Calculated properties

Calculations on Co2LaSb2 (P4/nmm) with DFT (r2SCAN) yield a mean atoms-in-molecules (AIM) basin volume for La of 21.7 Å3, a mean atoms-in-molecules (AIM) basin volume for Co of 15.2 Å3 and a mean atoms-in-molecules (AIM) basin volume for Sb of 23.8 Å3.
Calculations on C19H14NOPS (P-1) with r2SCAN+rVV10 yield a mean atoms-in-molecules (AIM) basin volume for C of 11.6 Å3, a mean atoms-in-molecules (AIM) basin volume for H of 6.6 Å3, a mean atoms-in-molecules (AIM) basin volume for P of 4.9 Å3, a mean atoms-in-molecules (AIM) basin volume for O of 18.9 Å3, a mean atoms-in-molecules (AIM) basin volume for N of 17.4 Å3 and a mean atoms-in-molecules (AIM) basin volume for S of 26.8 Å3.
Calculations on C16H14 (P21) with r2SCAN+rVV10 yield a mean atoms-in-molecules (AIM) basin volume for C of 11.2 Å3 and a mean atoms-in-molecules (AIM) basin volume for H of 6.4 Å3.
Calculations on YScCu (Pnma) with DFT (r2SCAN) yield a mean atoms-in-molecules (AIM) basin volume for Y of 18.9 Å3, a mean atoms-in-molecules (AIM) basin volume for Sc of 14.4 Å3 and a mean atoms-in-molecules (AIM) basin volume for Cu of 33.6 Å3.
With DFT (r2SCAN), we obtain for AlMnPd2 (P4/mmm) a mean atoms-in-molecules (AIM) basin volume for Pd of 20.0 Å3, a mean atoms-in-molecules (AIM) basin volume for Mn of 12.0 Å3 and a mean atoms-in-molecules (AIM) basin volume for Al of 6.0 Å3.
Calculations on BaAg6Sn4 (P-6m2) with DFT (r2SCAN) yield a mean atoms-in-molecules (AIM) basin volume for Ba of 28.1 Å3, a mean atoms-in-molecules (AIM) basin volume for Ag of 21.5 Å3 and a mean atoms-in-molecules (AIM) basin volume for Sn of 24.5 Å3.
With DFT (r2SCAN), we obtain for Pt3Sc2Sr (P4/mmm) a mean atoms-in-molecules (AIM) basin volume for Sr of 17.9 Å3, a mean atoms-in-molecules (AIM) basin volume for Sc of 10.0 Å3 and a mean atoms-in-molecules (AIM) basin volume for Pt of 27.0 Å3.
With DFT (r2SCAN), we obtain for As2BiP3Y6 (C2/m) a mean atoms-in-molecules (AIM) basin volume for Y of 15.6 Å3, a mean atoms-in-molecules (AIM) basin volume for Bi of 39.4 Å3, a mean atoms-in-molecules (AIM) basin volume for As of 34.2 Å3 and a mean atoms-in-molecules (AIM) basin volume for P of 32.2 Å3.
Calculations on Mo4ZnAlC2 (P-6m2) with DFT (r2SCAN) yield a mean atoms-in-molecules (AIM) basin volume for Mo of 15.0 Å3, a mean atoms-in-molecules (AIM) basin volume for Zn of 15.4 Å3, a mean atoms-in-molecules (AIM) basin volume for Al of 12.4 Å3 and a mean atoms-in-molecules (AIM) basin volume for C of 9.0 Å3.
Calculations on Pd7Pt3 (C2/m) with DFT (r2SCAN) yield a mean atoms-in-molecules (AIM) basin volume for Pd of 14.3 Å3 and a mean atoms-in-molecules (AIM) basin volume for Pt of 16.7 Å3.
Calculations on Au6Ga3La2 (R-3c) with DFT (r2SCAN) yield a mean atoms-in-molecules (AIM) basin volume for La of 21.6 Å3, a mean atoms-in-molecules (AIM) basin volume for Au of 23.0 Å3 and a mean atoms-in-molecules (AIM) basin volume for Ga of 14.3 Å3.
Calculations on Br6Li2Se (P-31m) with r2SCAN+rVV10 yield a mean atoms-in-molecules (AIM) basin volume for Li of 3.7 Å3, a mean atoms-in-molecules (AIM) basin volume for Se of 15.7 Å3 and a mean atoms-in-molecules (AIM) basin volume for Br of 35.1 Å3.
With DFT (r2SCAN), we obtain for Fe2PtAl (F-43m) a mean atoms-in-molecules (AIM) basin volume for Fe of 11.8 Å3, a mean atoms-in-molecules (AIM) basin volume for Pt of 23.2 Å3 and a mean atoms-in-molecules (AIM) basin volume for Al of 5.5 Å3.
Calculations on Ce2K3LaSe6 (C2/m) with r2SCAN+rVV10 yield a mean atoms-in-molecules (AIM) basin volume for K of 21.8 Å3, a mean atoms-in-molecules (AIM) basin volume for La of 22.3 Å3, a mean atoms-in-molecules (AIM) basin volume for Ce of 21.6 Å3 and a mean atoms-in-molecules (AIM) basin volume for Se of 40.9 Å3.
Calculations on SrPd2AsP (I4/mmm) with DFT (r2SCAN) yield a mean atoms-in-molecules (AIM) basin volume for Sr of 17.8 Å3, a mean atoms-in-molecules (AIM) basin volume for Pd of 19.3 Å3, a mean atoms-in-molecules (AIM) basin volume for As of 21.3 Å3 and a mean atoms-in-molecules (AIM) basin volume for P of 18.1 Å3.
With r2SCAN+rVV10, we obtain for Ba4InTe5 (I4) a mean atoms-in-molecules (AIM) basin volume for Ba of 29.6 Å3, a mean atoms-in-molecules (AIM) basin volume for In of 28.3 Å3 and a mean atoms-in-molecules (AIM) basin volume for Te of 53.3 Å3.